First-principles data

crystal  symmetry  system  functional  theoretical energy band gap [eV]
barium yttrium oxide (BaY2O4)  Cmcm  -  LDA  2.80
CaRuN  P42/mmc  -  HSE06  0.00
In4AlAs3Sb2  Cm  -  HSE06  0.41
Sc2InAl3N6  P-3m1  under biaxial strain of +1.6% in the (0001) plane, other dimensions fixed  AM05  1.09